Simulation summary

DFT-HSE06 predicts that W on Hf's site next to interstitial H in monoclinic HfO2 (space group P21/c) (net spin 2 μB at charge +1 and 1 μB at charge 0, in a metastable form at charge +1) (remark: a lower electronic state was found; such values missed their lab check) has a Franck–Condon energy E_FC in final charge state +1, from the ground-state geometry of initial charge state 0 of 2.92 eV and a Franck–Condon energy E_FC in final charge state 0, from the ground-state geometry of initial charge state +1 of 2.35 eV.
DFT-PBEsol predicts that the band of the antisymmetric deformation of CH3 bonded to O (6 modes per cell) at the reacting site before the step O-Hf(OMe)3* + H2S → O-Hf(OMe)2(SH)* + MeOH (earlier: Hf(OMe)4 monomer binds at O-H and loses OMe as MeOH) on low-cristobalite SiO₂(101) (single-silanol coverage: 4.9 nm⁻²) (computational cell 1.6 nm² in area) (remark: not checked against measurements) has an infrared intensity per cell for polarization perpendicular to the surface of 6.4 km/mol.